First-principles data

[MS-B86bl] Fe6PtNi (space group P4/mmm, no. 123), P4/mmm order with 67% unlike pairs (remark: doubtful: it includes the strain energy of another functional's geometry): energy relative to the Fm-3m order = -51.32 meV/atom
[PBEsol+DMFT] Ti2WHf3 (space group P4/mmm, no. 123): largest lasting moment of a d shell in the paramagnet = 0.452 μB, largest instantaneous moment of a d shell = 1.696 μB, mass enhancement of the quasiparticles = 1.196
[LDA] ordered Ta0.5Nb0.5W0.5Mo0.5 (space group F-43m, no. 216): volume = 16.1 Å³ per atom
[PBEsol+DMFT] AgFe2SbTe4 (space group Aem2, no. 39), +2.4% biaxial strain in the (001) plane: computed band gap = 0.00 eV